DFT results

With r2SCAN+rVV10, we obtain for the reaction Si-H* + Ru(PhEt)(Et-chd) → Si-Ru(PhEt)(Et-chd·H)* (Ru(PhEt)(Et-chd) = (1-ethyl-1,4-cyclohexadiene)(ethylbenzene)ruthenium) on α-cristobalite SiO2(101) with 4.9 Si-H per nm² (1.63 nm² cell) (remark: not checked against measurements) a reaction energy (from the separated reactants to the adsorbed products, with the surface annealed) of -0.52 eV.
Calculations on the reaction Y(MeCp)3 → C18H20Y* + H* (by C-H scission; Y(MeCp)3 = tris(methylcyclopentadienyl)yttrium) at a full inhibitor layer of (dimethylamino)trimethylsilane (bound by SiMe3(NMe2) → SiC5H14N* + ½ H2; 2.0 per nm²) on clean (110) facet of W (1.48 nm² cell) with r2SCAN+rVV10 (remark: not checked against measurements; the inhibitors move aside, over an unknown barrier) yield a transition-state energy (relative to the separated reactants) of 0.49 eV, an activation barrier (from the adsorbed state) of 1.27 eV, a shift of the transition-state energy by the inhibitor (inhibited less uninhibited surface, each at its best site) of 4.27 eV and a reaction energy (from the separated reactants to the adsorbed products) of -0.37 eV.